## the reaction SiH2I2* → SiH2I* + I* on Si-terminated CoSi2(111) precovered with 6.3 CH2CHCH2 per nm², 1.12 nm² cell
RPBE//rev-vdW-DF2 results
remark: the surface itself rearranges; the layer rearranges into a higher form than its reference, and a lower one may exist; the search may have missed a lower arrangement of the layer; a lower path may have been missed; no saddle, and the path may rise further; the top lies below the separated reactants or products
energy at the proposed path's maximum minus that of the non-interacting adsorbed products: -0.26 eV